When Ru(hfac)3(s) (molecular crystal, space group P21/c, 4 formula units per primitive cell, hypothetical packing copied from the Cr analogue) is calculated with r2SCAN-D4//rev-vdW-DF2 (remark: the same calculation in rev-vdW-DF2 missed its lab check on differences between like compounds), the static sublimation energy (no vibrations) is 127.4 kJ/mol, the sublimation enthalpy at 298 K (estimated as the static energy minus 2RT) is 122.5 kJ/mol and the D4 dispersion part of the static sublimation energy is 79.5 kJ/mol. We ran r2SCAN ΔSCF on HSE06 geometries on an In atom (bonded to 6 O at 2.16 to 2.36 Å; 1.7 Å from the defect's centre; 1.0 Å into the amorphous In3GaZn2O8 from the interface) at an O vacancy with added 2 H (charge +4; at the interface) in a stack of amorphous HfO2/amorphous In3GaZn2O8 heterostructure (remark: atoms' shifts narrowly missed their lab check; one small model of the interface; includes a wider rearrangement of the stack; the passivant doesn't stay bonded at the defect) and found that its core-level In 3d binding-energy shift (relative to the same atom without the defect) is 1.01 eV. When an O atom (in ClMoO2; bonded to Mo, and to Zr of the surface; O-Mo 1.78 Å, O-surface Zr 2.14 Å) of reacted MoO2Cl2 (split into ClMoO2 (on O and Zr) and Cl (on Zr)) on pristine (001) facet of m-ZrO2 (coverage 0.93 per nm²) is calculated with r2SCAN on r2SCAN+rVV10 geometries (remark: the surface is metastable, as it has a lower form; other products may be lower), the Bader charge of O (ground state) is -1.05 e, the Bader charge of O (with the core hole, counting its charge) is -0.69 e and the adsorbate's gain of Bader electrons with the core hole (which overstates the charge transfer) is 0.38. We ran r2SCAN+rVV10 on wurtzite Al0.75Sc0.25N with oxygen substituted on 6.25% of anion sites and a compensating cation-vacancy concentration of 2.08% of cation sites ((0001) film at -3% biaxial strain, one quasi-random Al35Sc12N45O3 cell, lowest unconstrained path found for polarization reversal in 48 formula units) and found that its volume per cation site (at the transition state) is 22.07 Å³, its c/a ratio (at the transition state) is 1.670 and its computed band gap (at the transition state) is 3.6 eV.